First-principles data

* PdCu3, (100) thin film, thickness ≈ 7 Å: SG4 density of electronic states g(E) within roughly 0.2 eV on either side of the Fermi level 0.360 states/eV per atom
* Ca2Al2Se5 (No. 164), neutral vacant Ca site, 36-atom simulation cell: r2SCAN+D3(BJ) (remark: doubtful) net μ_spin per cell 0.225 μ_B, max. atomic spin moment ms 0.139 μ_B